| Compound | Space group | System | Functional | Remark | Result |
|---|---|---|---|---|---|
| Ba₂HfO₄ | #139 | point defect V_O, Wyckoff position 4e at (0, 0, 0.16) | r2SCAN with HSE06 band edges | further charges may be stable | N_unpaired (q = +2) 0.00; N_unpaired (q = +1) 1; N_unpaired (q = 0) 0.00 |
| AgBiFe₂O₆(O₂) | #1 | (1̄12) surface plane, terminated by Bi over O, from the bulk band edges | DFT-HSE06 | - | E_vac − E_CBM 4.57 eV |
| Ba₃F₈ | #8 | (010) surface plane, terminated by half a plane of BaF₂ over F | DFT-r2SCAN | - | occupied surface-state energy referenced to the valence band top 0.21 eV; energy of the lowest unoccupied surface state below the CBM 0.20 eV; isotropic surface stress f (tensile positive) 0.2 N/m |
| CsB₃O₅ | #19 | (001) surface plane, terminated by half a plane of O over B, half a plane of O, O, Cs, B, B, O, O, O, O, B, B, Cs, O, 2 O, B, B, 2 O and O | DFT-r2SCAN | - | change in distance of the outermost O atoms from the slab midplane on relaxation -0.73 Å |